First-principles data

DFT-r2SCAN gives Al4CO3S (#36) an E_f of -2.1 eV per atom. r2SCANh gives SI2 (P42nm) a computed VBM–CBM gap of 1.1 eV. PBEsol, quasi-harmonic to first order gives Nd2SbTe (#123) an average linear thermal expansion coefficient from 300 to 1000 K calculated with PBEsol of 11.1 ×10⁻⁶ K⁻¹, an αL (directional mean, 300 K, PBEsol) of 10.8 ×10⁻⁶ K⁻¹, a GGA-PBEsol mean Grüneisen coefficient at 300 K of 1.57 and a PBEsol temperature derivative of pressure at constant volume at 300 K of 2.06 MPa/K. DFT-r2SCAN gives RbLaO2 (#166) a static k value of 19. DFT-HSE06 predicts that LiGaGe-type LiZnSb has a computed VBM–CBM gap of 1.0 eV. r2SCAN with independent particles and HSE06's gap, at long wavelengths gives Ga2Te3 (#9) a long-wavelength birefringence in the independent-particle approximation of 0.080 and a static refractive index in the independent-particle approximation of 3.06. PET-OMAD, harmonic (on a structure that the potential relaxed and DFT didn't) gives CsInGeTe4 (#3) (element: In) a frequency of the softest zone-centre optic mode with a machine-learning interatomic potential (negative when imaginary) of 33 1/cm, a MLIP highest zone-center phonon frequency without the non-analytical correction of 250 1/cm, a MLIP-predicted frequency of the softest cell-doubling mode (negative for an unstable mode) of 12 1/cm, an imaginary soft-mode frequency from an ML potential (most negative value, 0 if none) of 0 1/cm, a MLIP maximum phonon frequency of 253 1/cm and a MLIP-predicted mean phonon wavenumber of 98 1/cm. DFT-PBEsol gives CaCoB4 (Cmmm) a density of 4.31 g/cm3 and a N(EF) of 0.21 per eV per atom. DFT-HSE06 gives NaLaTi2O6 (#146) a computed smallest direct band-gap energy Eg,dir of 3.93 eV. r2SCAN+rVV10 predicts that CaTi2O4 (#12) has a computed VBM–CBM gap of 0.0 eV. r2SCAN+rVV10 predicts that arsenopyrite-type RuSbTe has a density of 8.80 g/cm3 and a crystal binding energy relative to isolated atoms of 4.37 eV per atom. Measurements on it find a density of 8.87 g/cm³ (arsenopyrite type, 298 K, X-ray density). DFT-HSE06 predicts that LiBiS2 (#227) has a computed smallest direct band-gap energy Eg,dir of 2.69 eV and a density of 5.44 g/cm3. DFT-r2SCAN predicts that LiPtZnSb (#216) has an E_f of -0.4 eV per atom. r2SCAN+rVV10 gives 6H-SiC (#186) a density of 3.23 g/cm3, a signed distance to the hull of all other phases (positive above) of -324 meV atom⁻¹ and a crystal binding energy relative to isolated atoms of 6.59 eV per atom. Experimentally, it has a density of 3.21 g/cm³ (6H) and a cohesive energy of 6.34 eV per atom (6H). r2SCAN with independent particles and HSE06's gap, where absorption reaches 1 per μm predicts that SrCa2Mg6N6 (#164) (remark: by direct transitions alone, 0.08 eV above the indirect gap) has an optical absorption edge taken at α = 1 μm⁻¹ of 3.12 eV. r2SCAN, of the electrons alone, at long wavelengths gives InHS2 (Pmn21) an index of refraction (n) of 2.584 and a linear birefringence of 0.087. r2SCAN+rVV10 gives WMoO6 (R3) an E_f of -2.2 eV per atom. DFT-r2SCAN gives Sr3WO4F4 (#215) a net magnetic moment μ of 0.0 μ_B/atom. r2SCAN, of the electrons alone gives Na2BeSe2 (#72) a linear birefringence of 0.126 and an index of refraction (n) of 2.057. r2SCAN+rVV10 predicts that LaSbTe (P4/nmm) (element: La) has a main component Vzz of the lanthanum EFG tensor of 2.60 10²¹ V/m², an EFG asymmetry parameter η at La of 0.00, a CQ(¹³⁹La) of 12.93 MHz and a highest nuclear quadrupole resonance frequency of lanthanum-139 of 2.77 MHz. r2SCAN+rVV10 gives MgCd2As2 (#164) a highest hole effective mass in any crystal direction of 0.67 m₀, a vertical energy spacing from the valence band edge to the next band below of 0.19 eV, a smallest splitting between the lowest and next conduction bands near the conduction band minimum of 1.07 eV, a smallest energy separation to the next band among states near the valence band maximum of 0.00 eV and an average effective mass of the heavier carrier of 0.53 m₀. DFT-r2SCAN gives BaSnGe3O9 (#188) an ε∞ of 3.03, a frequency of the softest optical mode at the Brillouin-zone center of 54 1/cm, an ω_max(Γ) with LO–TO splitting of 916 1/cm and a mean polar phonon frequency of 98 1/cm. DFT-r2SCAN gives MnOsAs (P-62m) an E_f of -0.1 eV per atom. DFT-PBE gives SrYS2 (#129) a density of 4.15 g/cm3, a signed distance to the hull of all other phases (positive above) of 58 meV atom⁻¹, a crystal binding energy relative to isolated atoms of 5.02 eV per atom and a N(EF) of 0.28 per eV per atom. DFT-r2SCAN predicts that ScZr (#12) has an average volume per atom of 24 Å³/atom. DFT-PBEsol predicts that SrPd2Al2 (#139) (wavelength: 633, thickness: 10) has a C* (CIE L*C*h) of 24, a solar absorptivity of a planar surface of 25 %, a luminous transmittance in daylight (10 nm film) of 53 %, a width of the energy window where the principal components of Re ε differ in sign of 0.00 eV and a polarization-dependent reflectance difference (633 nm) of 5 points. DFT-r2SCAN predicts that NaMgCoH6 (F-43m) has a net magnetic moment μ of 0.0 μ_B/atom. r2SCAN+rVV10 predicts that YThSb2Te2 (#99) has a width of the energy window where the principal components of Re ε differ in sign of 0.92 eV, a C* (CIE L*C*h) of 8, a color coordinate L* of 66, a CIELAB red–green component of 2, a yellowness (b*) of -8 and a minimum principal-axis plasma energy ħω_p,min of 0.78 eV. DFT-r2SCAN predicts that RaZrO3 (#221) has an ε∞ of 4.56, a frequency of the softest optical mode at the Brillouin-zone center of 120 1/cm, an ω_max(Γ) with LO–TO splitting of 648 1/cm and a mean polar phonon frequency of 159 1/cm. DFT-r2SCAN gives Ac3Sn (#221) a density of 8.81 g/cm3, a signed distance to the hull of all other phases (positive above) of 116 meV atom⁻¹, a crystal binding energy relative to isolated atoms of 3.86 eV per atom and a N(EF) of 1.21 per eV per atom. DFT-PBE gives LiAuGe (F-43m) an E_f of -0.3 eV per atom. r2SCAN+rVV10 predicts that Ra2LaI2Br5 (#11) has a density of 5.69 g/cm3, a signed distance to the hull of all other phases (positive above) of 51 meV atom⁻¹ and a crystal binding energy relative to isolated atoms of 4.06 eV per atom.